Calculations on an O vacancy near the interface of HfO2/SiO2 on Si(001) (model 2) (0.5 Å into the amorphous SiO2 from interface 1, the upper (001) face of Si against SiO2, total charge 0, reaction: Si-Si + H2O → Si-OH + H-Si) with HSE06 + transition-state theory with a kT/h prefactor (remark: one path at one site in one model; the bonds that change differ from those named; not checked against measurements) yield a log10 of the ZPE-corrected forward rate constant in s⁻¹ at 125 °C of -17.6, a log10 of the ZPE-corrected forward rate constant in s⁻¹ at 400 °C of -4.9, a log10 k$_{r}$ (s⁻¹, ZPE-corrected, T = 125 °C) of -16.4 and a log10 k$_{r}$ (s⁻¹, ZPE-corrected, T = 400 °C) of -4.2.
With RPBE + transition-state theory with a kT/h prefactor, we obtain for a regular silicon-silicon bond near the interface of SiO$_{2}$ with (001) silicon (structural model 2) (1.9 Å into the Si from interface 1, total charge 0, reaction: Si-Si + HF → Si-F + H-Si) (remark: one path at one site in one model; an end point may not be fully relaxed; the reactants have a lower arrangement; not checked against measurements) a log10 of the ZPE-corrected forward rate constant in s⁻¹ at 125 °C of -3.2 and a log10 of the ZPE-corrected forward rate constant in s⁻¹ at 400 °C of 3.6.